DFT results

Task: estimate the r²SCAN+rVV10 result for orthorhombic Sr₂ZnAs₂ (Ibam).
Answer: mean vibrational wavenumber of the Sr sublattice 109 cm-1, mean vibrational wavenumber of the Zn sublattice 145 cm-1 and mean vibrational wavenumber of the As sublattice 136 cm-1

Task: estimate the r²SCAN+rVV10 result for GeAsTe3 (P-31m).
Answer: mean vibrational wavenumber of the Ge sublattice 186 cm-1, mean vibrational wavenumber of the As sublattice 106 cm-1 and mean vibrational wavenumber of the Te sublattice 92 cm-1

Task: estimate the r2SCAN meta-GGA result for CsCl-type RhIn (Pm3̄m).
Answer: mean vibrational wavenumber of the Rh sublattice 131 cm-1 and mean vibrational wavenumber of the In sublattice 143 cm-1

Task: estimate the r²SCAN+rVV10 result for rhombohedral Bi₂Sn₃Se₆ (R3̄m).
Answer: mean vibrational wavenumber of the Bi sublattice 71 cm-1, mean vibrational wavenumber of the Sn sublattice 77 cm-1 and mean vibrational wavenumber of the Se sublattice 113 cm-1

Task: estimate the r2SCAN meta-GGA result for rhombohedral AgAuF₆ (R3̄).
Answer: mean vibrational wavenumber of the Ag sublattice 130 cm-1, mean vibrational wavenumber of the Au sublattice 184 cm-1 and mean vibrational wavenumber of the F sublattice 267 cm-1

Task: estimate the r2SCAN meta-GGA result for monoclinic NiRuSe₄ (P2₁/c).
Answer: mean vibrational frequency 182 cm-1, Debye temperature Θ_D based on the mean phonon frequency ⟨ω⟩ 350 K, largest phonon DOS gap 0 cm-1, zero-point vibrational energy (ZPVE) 33.9 meV atom⁻¹ and heat capacity per unit mass at constant volume and 298 K 0.294 J/g·K

Task: estimate the r²SCAN+rVV10 result for triclinic ZnInAlTeSe₃ (P1).
Answer: mean vibrational wavenumber of the Zn sublattice 138 cm-1, mean vibrational wavenumber of the In sublattice 124 cm-1, mean vibrational wavenumber of the Al sublattice 303 cm-1, mean vibrational wavenumber of the Te sublattice 112 cm-1 and mean vibrational wavenumber of the Se sublattice 146 cm-1

Q: What does r2SCAN meta-GGA give for phoenicochroite (Pb₂CrO₅)?
A: The mean vibrational wavenumber of the Pb sublattice is 79 cm-1, the mean vibrational wavenumber of the Cr sublattice is 437 cm-1 and the mean vibrational wavenumber of the O sublattice is 389 cm-1.